DFT results

Compound & Space group & Case & Method & Unit-cell parameter a [Å] & Lattice parameter c [Å] & Mass density [g/cm³] & Average nearest-neighbour interatomic distance [Å] & Average distance from the Co site to its first coordination shell [Å] & experiment \\
\hline
Co2Si & P63/mmc & at 16 GPa & PBEsol & 3.779 & 4.721 & 8.300 & 2.241 & 2.414 & Co2Si (orthorhombic, Pnma) at ambient pressure: density = 7.43 g/cm³ \\